First-principles data

Calculations on AlSI (space group Pca21) with r2SCAN yield a net magnetic moment μ of 0.00 μ_B/atom. Calculations on Pb4SnSe5 (space group R-3m) with r²SCAN+rVV10 yield a V/N of 28.5 Å³/atom. Calculations on GdRhH2 (space group P4/mmm) with r2SCAN yield a bulk modulus B0 of 121 GPa. Calculations on MnPa2O6 (space group C2/c) with r2SCAN yield a V/N of 12.6 Å³/atom. Calculations on NaYOsH6 (space group F-43m) with r2SCAN yield a V/N of 9.6 Å³/atom. Calculations on FrSrSb (space group P4/nmm) with r²SCANh yield a net magnetic moment μ of 0.00 μ_B/atom. With r2SCAN, we obtain for AgMgF5 (space group C2/c) a V/N of 13.3 Å³/atom. Calculations on Li2LaGe (space group Fm-3m) with r2SCAN yield a density of 4.91 g/cm3, a formation energy with respect to competing phases of 140 meV atom⁻¹, an atomization energy per atom of 3.19 eV atom⁻¹ and a D(EF) of 0.32 per eV per atom. Calculations on BaH3BO4 (space group P6_3) with r²SCAN+rVV10 yield a V/N of 10.2 Å³/atom. Calculations on Cs2LaInI6 (space group Fm-3m) with HSEsol yield a theoretical min. direct gap of 2.90 eV, a density of 4.06 g/cm3 and a formation energy with respect to competing phases of 58 meV atom⁻¹. With r²SCAN+rVV10, we obtain for AgIn2Te4 (space group I-4) a V/N of 33.4 Å³/atom. With HSE06, we obtain for Cd2AsCl (space group P-4m2) a theoretical band-gap energy of 1.32 eV. Calculations on NaCo2As3O10 (space group P-1) with PBEsol+DMFT at 600 K yield a magnetic-ion contribution to the states at the poorer edge of that gap of 7 %. With r²SCAN+U, we obtain for NiTc2O5 (space group Cc) a V/N of 10.9 Å³/atom. With r²SCAN+U, we obtain for V2OF5 (space group C2) a V/N of 16.8 Å³/atom. Calculations on KMnS2 (space group C2/c) with r2SCAN yield a density of 2.44 g/cm3, a formation energy with respect to competing phases of 41 meV atom⁻¹ and an atomization energy per atom of 3.63 eV atom⁻¹.